Simulation summary

According to HSE, Cu2Tl2TeO6 (C2/m, #12) has a calculated Eg (direct) of 2.81 eV and a calculated SOC-corrected band gap of 2.20 eV.
According to r²SCAN, NbHf4N4 (I4/m, #87) has a formation energy from the elements of -1.7 eV/atom.
At the r²SCAN level, Mo3W4Nb (Pmmm, #47) shows a lightness (L*) of 80, an a* of 2, a CIE b* of 1 and a CIELAB chroma C* of 2.
According to r²SCAN, Pd9LaSr2 (P63/mmc, #194) has a strontium electric field gradient (Vzz) of 0.57 ×10²¹ V/m², an asymmetry parameter of the electric field gradient at Sr of 0.00, a magnitude of the Sr quadrupole coupling constant of 4.21 MHz, a position of the highest-frequency peak in the strontium NQR spectrum of 0.701 MHz, a lanthanum electric field gradient (Vzz) of 12.9 ×10²¹ V/m² and an asymmetry parameter of the electric field gradient at La of 0.00.
According to r²SCAN, TiRhMnTe4 (P1, #1) has a magnetisation μ0M of 0.050 T and a spin polarization P at the Fermi energy of 22 %.
At the r²SCAN level, Ag5In2Ga2 (C2/m) shows a lightness (L*) of 88, an a* of 0.00, a CIE b* of -1 and a CIELAB chroma C* of 1.
At the r²SCAN level, Sn3AlSr (I4mm, #107) shows an avg. Bader charge (Sr) of 1.43 e, an avg. Bader charge (Al) of 0.89 e and an avg. Bader charge (Sn) of -0.78 e.
At the r²SCAN level, Bi2SnRh3 (Cmcm, #63) shows a tin electric field gradient (Vzz) of 7.45 ×10²¹ V/m², an asymmetry parameter of the electric field gradient at Sn of 0.07, a bismuth electric field gradient (Vzz) of 20.7 ×10²¹ V/m², an asymmetry parameter of the electric field gradient at Bi of 0.18, a magnitude of the Bi quadrupole coupling constant of 211 MHz and a position of the highest-frequency peak in the bismuth NQR spectrum of 35.1 MHz.
At the r²SCAN level, Ti2Sc4Si3C3 (C2/c, #15) shows a mean Sc Bader volume of 10.5 Å3, a mean Ti Bader volume of 9.2 Å3, a mean Si Bader volume of 24.6 Å3 and a mean C Bader volume of 15.7 Å3.
According to r²SCAN, MgZrNi2Sb2 (I-42d) has an antimony electric field gradient (Vzz) of -7.92 ×10²¹ V/m², an asymmetry parameter of the electric field gradient at Sb of 0.78, a magnitude of the Sb quadrupole coupling constant of 104 MHz and a position of the highest-frequency peak in the antimony NQR spectrum of 28.6 MHz.
At the r²SCAN level, Au2CdF12 (C2/c, #15) shows a hole eff. mass (3° from bc-plane normal) of 6.5 m₀, a mh* (3° from c) of 18 m₀ and an effective hole mass parallel to b of 20 m₀.
According to r²SCAN, PtYSi (I41md, #109) has an ε2^inter(0.5 eV) of 49, an ε2^inter(0.75 eV) of 38, an ε2^inter(1 eV) of 27, an ε2^inter(1.25 eV) of 24, an ε2^inter(1.5 eV) of 15 and an ε2^inter(2 eV) of 11.
At the r²SCAN level, SrGa2 (strontium digallide) (P6/mmm, #191) shows a density of states at the Fermi level of 0.38 per eV per atom.
At the r²SCAN+U level, RhCo3Ca6O12 (P-1, #2) shows a hole effective mass at 21° from [111] of 3.4 m₀, a hole effective mass at 12° from [1−11] of 5.2 m₀ and a hole effective mass at 12° from [10−1] of 8.2 m₀.
According to r²SCAN+rVV10, Ba4SbS2 (Cmcm, #63) has a total DOS at the Fermi energy calculated with SOC of 0.10 per eV per atom.
According to r²SCAN, Ca2O2F5 (Cmmm, #65) has a calcium electric field gradient (Vzz) of 1.58 ×10²¹ V/m², an asymmetry parameter of the electric field gradient at Ca of 0.66, a magnitude of the Ca quadrupole coupling constant of 1.56 MHz, a position of the highest-frequency peak in the calcium NQR spectrum of 0.318 MHz, an oxygen electric field gradient (Vzz) of -14.5 ×10²¹ V/m² and an asymmetry parameter of the electric field gradient at O of 0.02.